DFT results

MnEr6Te2 (P-62m) by r2SCAN (remark: 4f moments left out) → magnetization M 0.10 μ_B/atom
Sc3Mg2Pd3 (P63/mcm) by r2SCAN → magnetization M 0.00 μ_B/atom
SnDyO3Cl (C2/m) by r2SCAN+rVV10 (remark: 4f moments left out) → magnetization M 0.00 μ_B/atom
InPd3Er2 (P-3m1) by r2SCAN (remark: 4f moments left out) → magnetization M 0.00 μ_B/atom
V3Fe (Pm-3n) by PBEsol → magnetization M 0.00 μ_B/atom
double perovskite WMnCa2O6 by r2SCAN+U → magnetization M 0.00 μ_B/atom
BaAlO4B (Cccm) by r2SCAN → magnetization M 0.00 μ_B/atom
GdBiTe3 (R3m) by r2SCAN (remark: the magnetic order is undecided) → magnetization M 1.40 μ_B/atom
Sr6Nb7O21 (R-3) by r2SCAN+rVV10 → magnetization M 0.00 μ_B/atom
Ru3Mo (P-6m2) by r2SCAN → magnetization M 0.00 μ_B/atom
Sn3Rb2O7 (Pnma) by r2SCAN → magnetization M 0.00 μ_B/atom
ZnCu2SiTe2Se2 (P1) by HSE06 → magnetization M 0.00 μ_B/atom